{"compound": "F diffusion along the coherent interface of W(001) with TiN(001)", "system": "matched at 1:1 surface cells, rotated by 0°, TiN strained by 5.9% and 5.9%", "method": "RPBE", "remark": "the same calculation in r2SCAN missed its lab check; an idealized interface; metastable, as the host can rebuild around the defect", "energy of the interstitial F above the most stable state of F there [eV]": 0.00}